Task: estimate the transition-state theory on optB88-vdW//r2SCAN+rVV10 result for the reaction O-[C5H13O2Si]* + Hf(NMe2)4 → O-Hf(NMe2)3* + [C5H13O2Si]NMe2* (Hf(NMe2)4 = tetrakis(dimethylamido)hafnium) at a full inhibitor layer of trimethoxy(propyl)silane (bound by Si(nPr)(OMe)3 + H* → SiC5H13O2* + CH4O; 2.5 per nm²) on amorphous HfO2 with 6.7 OH per nm² (1.19 nm² cell, gas at 10 Pa) (remark: not checked against measurements; from a constrained structure, not a true saddle; one patch of a glass that a learned potential made; the final products' energy is unknown; with estimated vibrations).
Answer: lg(r_net / s⁻¹) per site, competing pathways excluded, T = 150 °C -39.5, lg(r_net / s⁻¹) per site, competing pathways excluded, T = 250 °C -33.5 and lg(r_net / s⁻¹) per site, competing pathways excluded, T = 350 °C -29.3

Q: What does transition-state theory on r2SCAN+rVV10 give for the reaction [C2H3O2]* + Ti(NMe2)4 → NMe2* + [C2H3O2]Ti(NMe2)3 (Ti(NMe2)4 = tetrakis(dimethylamido)titanium) at a full inhibitor layer of acetic acid (bound by AcOH + NH2* → C2H3O2* + NH3; 4.3 per nm²), less one molecule per cell, on amorphous Si3N4 with surface densities of 4.3 NH2 and 4.3 NH per nm² (at a gas pressure of 10 Pa, in a 1.16 nm² simulation cell) (remark: not checked against measurements; its edge-sharing tetrahedra may be unusually reactive; one patch of a glass that a learned potential made; the slab has a lower form; with estimated vibrations)?
A: The lg(r_net / s⁻¹) per site, competing pathways excluded, T = 150 °C is -27.6, the lg(r_net / s⁻¹) per site, competing pathways excluded, T = 250 °C is -23.1 and the lg(r_net / s⁻¹) per site, competing pathways excluded, T = 350 °C is -20.1.

Task: estimate the transition-state theory on optB88-vdW//r2SCAN+rVV10 result for the reaction N-H* + MoO2Cl2 → N-MoOCl2(OH)* on AlN(0001) with three NH2 and one NH3 per four surface Al atoms (at a gas pressure of 10 Pa, in a 1.00 nm² simulation cell) (remark: r2SCAN+rVV10 missed its lab check on sticking probabilities; a higher saddle may lie on the way; includes a surface proton's move; other bonds change too; the polar slab has an unscreened field; the product can fall back, so it assumes a further step that takes 1 s; with estimated vibrations).
Answer: lg(r_net / s⁻¹) per site, competing pathways excluded, T = 150 °C -3.8, lg(r_net / s⁻¹) per site, competing pathways excluded, T = 250 °C -5.9, lg(r_net / s⁻¹) per site, competing pathways excluded, T = 350 °C -7.4 and lg(r_net / s⁻¹) per site, competing pathways excluded, T = 450 °C -8.4

Q: What does transition-state theory on r2SCAN+rVV10 give for the reaction OMe* + BuSH → SBu* + MeOH (BuSH = butanethiol) on (101) face of α-cristobalite (SiO2) bearing 4.9 OCH3 groups per square nanometer (at a gas pressure of 10 Pa, in a 1.63 nm² simulation cell) (remark: this method missed its lab check on sticking probabilities)?
A: The lg(r_net / s⁻¹) per site, competing pathways excluded, T = 150 °C is -20.1, the lg(r_net / s⁻¹) per site, competing pathways excluded, T = 250 °C is -16.6, the lg(r_net / s⁻¹) per site, competing pathways excluded, T = 350 °C is -14.2 and the lg(r_net / s⁻¹) per site, competing pathways excluded, T = 450 °C is -12.5.

Task: estimate the transition-state theory on HSE06-D3(BJ)//r2SCAN+rVV10 result for the reaction O-H* + MoCl5 → O-MoCl4* + HCl at a full inhibitor layer of butylphosphonic acid (bound by BuPO3H2 + OH* → PC4H10O3* + H2O; 5.4 per nm²) on amorphous Al2O3 with 7.2 OH/nm² (at a gas pressure of 10 Pa, in a 1.11 nm² simulation cell) (remark: not checked against measurements; from a constrained structure, not a true saddle; one patch of a glass that a learned potential made; the final products' energy is unknown; the reference layer relaxed to a lower form; the slab has a lower form; with estimated vibrations).
Answer: lg(r_net / s⁻¹) per site, competing pathways excluded, T = 250 °C -89.5, lg(r_net / s⁻¹) per site, competing pathways excluded, T = 400 °C -70.1 and lg(r_net / s⁻¹) per site, competing pathways excluded, T = 550 °C -57.7

Task: estimate the transition-state theory on optB88-vdW//r2SCAN+rVV10 result for the reaction Mo(PhEt)2 → Mo(PhEt)* + PhEt* (Mo(PhEt)2 = bis(ethylbenzene)molybdenum) at a full inhibitor layer of pyridine (bound by pyridine → C5H4N* + ½ H2; 4.6 per nm²) on clean molybdenum (110) surface (at a gas pressure of 10 Pa, in a 1.54 nm² simulation cell) (remark: not checked against measurements; a structure isn't fully relaxed; a surface atom is drawn up, over an unknown barrier; from a constrained structure, not a true saddle; the final products' energy is unknown; with estimated vibrations).
Answer: lg(r_net / s⁻¹) per site, competing pathways excluded, T = 150 °C -70.3, lg(r_net / s⁻¹) per site, competing pathways excluded, T = 250 °C -57.1 and lg(r_net / s⁻¹) per site, competing pathways excluded, T = 350 °C -48.0

Q: What does transition-state theory on optB88-vdW//r2SCAN+rVV10 give for the reaction RuCp2 → C10H9Ru* + H* (by C-H scission; RuCp2 = bis(cyclopentadienyl)ruthenium) on clean copper (111) surface (at a gas pressure of 10 Pa, in a 0.88 nm² simulation cell) (remark: r2SCAN+rVV10 missed its lab check on sticking probabilities; assumes that the H is carried off)?
A: The lg(r_net / s⁻¹) per site, competing pathways excluded, T = 150 °C is -3.6, the lg(r_net / s⁻¹) per site, competing pathways excluded, T = 250 °C is -2.8, the lg(r_net / s⁻¹) per site, competing pathways excluded, T = 350 °C is -2.3 and the lg(r_net / s⁻¹) per site, competing pathways excluded, T = 450 °C is -1.9.

Q: What does transition-state theory on optB88-vdW//r2SCAN+rVV10 give for the reaction [C6H5N]H* + Ru(EtCp)(NC4H4) → [C6H5N]Ru(NC4H4)* + EtCpH (Ru(EtCp)(NC4H4) = (ethylcyclopentadienyl)(pyrrolyl)ruthenium) at a full inhibitor layer of aniline (bound by aniline → C6H6N* + ½ H2; 1.9 per nm²) on clean ruthenium (0001) surface (at a gas pressure of 10 Pa, in a 1.57 nm² simulation cell) (remark: not checked against measurements; a higher saddle may lie on the way; other bonds change too; with estimated vibrations)?
A: The lg(r_net / s⁻¹) per site, competing pathways excluded, T = 150 °C is -8.9, the lg(r_net / s⁻¹) per site, competing pathways excluded, T = 250 °C is -4.7 and the lg(r_net / s⁻¹) per site, competing pathways excluded, T = 350 °C is -1.9.

Q: What does transition-state theory on r2SCAN+rVV10 give for the reaction AlMe2(OiPr) → C5H12AlO* + H* (by C-H scission, with the H going to the surface's N; AlMe2(OiPr) = isopropoxodimethylaluminium) on bare TiN(100) (1.16 nm² cell, gas at 10 Pa) (remark: this method missed its lab check on sticking probabilities; the product can fall back, so it assumes a further step that takes 1 s)?
A: The lg(r_net / s⁻¹) per site, competing pathways excluded, T = 150 °C is -15.1, the lg(r_net / s⁻¹) per site, competing pathways excluded, T = 250 °C is -12.3, the lg(r_net / s⁻¹) per site, competing pathways excluded, T = 350 °C is -10.5 and the lg(r_net / s⁻¹) per site, competing pathways excluded, T = 450 °C is -9.1.

Q: What does transition-state theory on r2SCAN+rVV10 give for the reaction O-[C5H13O2Si]* + Hf(NMe2)4 → O-Hf(NMe2)3* + [C5H13O2Si]NMe2 (Hf(NMe2)4 = tetrakis(dimethylamido)hafnium) at a full inhibitor layer of trimethoxy(propyl)silane (bound by Si(nPr)(OMe)3 + H* → SiC5H13O2* + CH4O; 1.6 per nm²) on amorphous Ta2O5 with 4.7 OH/nm² (at a gas pressure of 10 Pa, in a 1.27 nm² simulation cell) (remark: not checked against measurements; an unconfirmed saddle; one patch of a glass that a learned potential made; other bonds change too; the separated products may be too high; the slab has a lower form; with estimated vibrations)?
A: The lg(r_net / s⁻¹) per site, competing pathways excluded, T = 150 °C is -19.5, the lg(r_net / s⁻¹) per site, competing pathways excluded, T = 250 °C is -17.1 and the lg(r_net / s⁻¹) per site, competing pathways excluded, T = 350 °C is -15.4.

Task: estimate the transition-state theory on rev-vdW-DF2//r2SCAN+rVV10 result for the reaction HfI4 → HfI3* + I* (opening one of the surface's Si-Si bonds) on Si(100) (2×1) reconstructed surface with every dimer atom capped by one H (at a gas pressure of 10 Pa, in a 1.18 nm² simulation cell) (remark: this method missed its lab check on sticking probabilities; a lower path may exist; the product can fall back, so it assumes a further step that takes 1 s; with estimated vibrations).
Answer: lg(r_net / s⁻¹) per site, competing pathways excluded, T = 150 °C -34.1, lg(r_net / s⁻¹) per site, competing pathways excluded, T = 250 °C -30.4, lg(r_net / s⁻¹) per site, competing pathways excluded, T = 350 °C -27.9 and lg(r_net / s⁻¹) per site, competing pathways excluded, T = 450 °C -26.0

Q: What does transition-state theory on rev-vdW-DF2//r2SCAN+rVV10 give for the reaction Hf(MeCp)2Me(OMe) → Hf(MeCp)2(OMe)* + Me* (Hf(MeCp)2Me(OMe) = methoxo(methyl)bis(methylcyclopentadienyl)hafnium) at a full inhibitor layer of pyridine (bound by pyridine → C5H4N* + ½ H2; 4.7 per nm²) on clean tungsten (110) surface (at a gas pressure of 10 Pa, in a 1.48 nm² simulation cell) (remark: not checked against measurements; from a constrained structure, not a true saddle; the final products' energy is unknown; with estimated vibrations)?
A: The lg(r_net / s⁻¹) per site, competing pathways excluded, T = 150 °C is -54.2, the lg(r_net / s⁻¹) per site, competing pathways excluded, T = 250 °C is -44.8 and the lg(r_net / s⁻¹) per site, competing pathways excluded, T = 350 °C is -38.4.

Q: What does transition-state theory on HSE06-D3(BJ)//r2SCAN+rVV10 give for the reaction Ru(chd)(CO)3 → RuC9H8O3* (in which its C bonds to the surface's O; Ru(chd)(CO)3 = tricarbonyl(1,3-cyclohexadiene)ruthenium) on hydroxylated ZrO2(-111) in the monoclinic phase, with 4.5 bridging OH/nm² (at a gas pressure of 10 Pa, in a 1.33 nm² simulation cell) (remark: r2SCAN+rVV10 missed its lab check on sticking probabilities; the product can fall back, so it assumes a further step that takes 1 s; with estimated vibrations)?
A: The lg(r_net / s⁻¹) per site, competing pathways excluded, T = 150 °C is -8.0, the lg(r_net / s⁻¹) per site, competing pathways excluded, T = 250 °C is -9.6, the lg(r_net / s⁻¹) per site, competing pathways excluded, T = 350 °C is -10.7 and the lg(r_net / s⁻¹) per site, competing pathways excluded, T = 450 °C is -11.4.

Q: What does transition-state theory on HSE06-D3(BJ)//r2SCAN+rVV10 give for the reaction HfCl4 → HfCl4* (between the inhibitors) at a full inhibitor layer of trimethoxy(propyl)silane (bound by Si(nPr)(OMe)3 + H* → SiC5H13O2* + CH4O; 2.0 per nm²) on amorphous TiO2 with 4.1 OH per nm² (1.46 nm² cell, gas at 10 Pa) (remark: not checked against measurements; from a constrained structure, not a true saddle; one patch of a glass that a learned potential made; the product can fall back, so it assumes a further step that takes 1 s; the top may be a constrained point on the way into the layer; with estimated vibrations)?
A: The lg(r_net / s⁻¹) per site, competing pathways excluded, T = 150 °C is 2.9, the lg(r_net / s⁻¹) per site, competing pathways excluded, T = 250 °C is 3.7 and the lg(r_net / s⁻¹) per site, competing pathways excluded, T = 350 °C is 2.3.

Q: What does transition-state theory on HSE06-D3(BJ)//r2SCAN+rVV10 give for the reaction Hf(OiPr)4 → Hf(OiPr)3* + OiPr* (Hf(OiPr)4 = tetraisopropoxohafnium) on model of the native oxide film on cobalt, wurtzite CoO(0001) with bridging OH at a surface density of 5.7 nm⁻² (at a gas pressure of 10 Pa, in a 1.40 nm² simulation cell) (remark: r2SCAN+rVV10 missed its lab check on sticking probabilities; includes a rearrangement of the surface; the product can fall back, so it assumes a further step that takes 1 s; the saddle may be that of another motion; with estimated vibrations)?
A: The lg(r_net / s⁻¹) per site, competing pathways excluded, T = 150 °C is -5.2, the lg(r_net / s⁻¹) per site, competing pathways excluded, T = 250 °C is -4.2, the lg(r_net / s⁻¹) per site, competing pathways excluded, T = 350 °C is -3.5 and the lg(r_net / s⁻¹) per site, competing pathways excluded, T = 450 °C is -3.1.

Task: estimate the transition-state theory on rev-vdW-DF2//r2SCAN+rVV10 result for the reaction H2 → H* + H* on Cu2O(100) with 5.6×10¹⁴ cm⁻² bridging OH (copper native oxide model) (at a gas pressure of 10 Pa, in a 1.43 nm² simulation cell) (remark: r2SCAN+rVV10 missed its lab check on barriers; a higher saddle may lie on the way; a lower path may exist; the product can fall back, so it assumes a further step that takes 1 s; with estimated vibrations).
Answer: lg(r_net / s⁻¹) per site, competing pathways excluded, T = 150 °C -13.8, lg(r_net / s⁻¹) per site, competing pathways excluded, T = 250 °C -12.8, lg(r_net / s⁻¹) per site, competing pathways excluded, T = 350 °C -12.6 and lg(r_net / s⁻¹) per site, competing pathways excluded, T = 450 °C -12.5